DFT results

Within optB88-vdW, a sheet of ZrSnS2Se2 (Pm) (2 layers) (remark: doubtful) is found to have a work function of 6.1 eV.
Within SevenNet-l3i5 (machine-learned potential), a neutral rubidium vacancy defect (VRb) (site 1 of 2) in 6H-rubidium magnesium trifluoride (30-atom supercell, referenced to the pure elements) is found to have a formation energy of 5.4 eV.
Within AM05, the (0 1 0) surface plane of orthorhombic BaAg2SnSe4 (#23) (t_film = 3.7 Å) (remark: doubtful: it includes the strain energy of another functional's geometry) is found to have a surface energy of 0.2 J/m2.
Within r²SCAN0, a neutral nitrogen vacancy defect (VN) in tetragonal Ge2SiN4 (#122) (28-site supercell) is found to have a theoretical widest gap near the Fermi level of 1.881 eV and a theoretical gap between filled and empty levels of 0.000 eV.